Tl2MnF6 (space group P4/nmm) by hybrid DFT (HSE06) → calculated minimum vertical gap between the valence and conduction bands 2.69 eV, mass density 6.06 g cm⁻³
Mn2Rh2B (space group I4/mcm, tetragonal), non-spin-polarized by DFT (r2SCAN) → E_f 0.46 eV/atom
Na2Cr2TiO6 (space group Cm, monoclinic) by r²SCAN+U → atomic volume 11.3 Å³ per atom
KMn2P2 (space group I4/mmm, tetragonal) by DFT (r2SCAN) → mass density 3.35 g cm⁻³, E_coh 3.49 eV/atom, DOS(E_F) 0.33 per eV per atom